{"formula": "AgI-IV", "case": "(001) surface plane", "xc": "r2SCAN+rVV10", "ionisation energy [eV]": 5.85}
{"formula": "WMoO6", "sg": "P21/c", "case": "(001) surface", "xc": "r2SCAN+U", "ionisation energy [eV]": 8.06}